DFT results

According to r2SCAN, a Si dangling bond (backed by two Si and one O) with added CH3 near the interface of SiO2 on Si0.75Ge0.25(001) strained to Si (0.8 Å into the Si0.75Ge0.25 from interface 2) (remark: one site in one model; the site was built around H, so may be tight; a lower structure may be missing; its depth differs with its charge; not checked against measurements) has a CH3-radical binding energy (bound if >0), q = 0 before and after binding of 1.83 eV, an E_bind (> 0 for bound) with respect to free CH3•, E_F at VBM(Si0.75Ge0.25) of 1.77 eV, a binding energy (positive if bound) relative to a free CH3 radical, Fermi level at mid-gap of Si0.75Ge0.25 of 1.83 eV and a binding energy (positive if bound) relative to a free CH3 radical, Fermi level at the CBM of Si0.75Ge0.25 of 1.83 eV.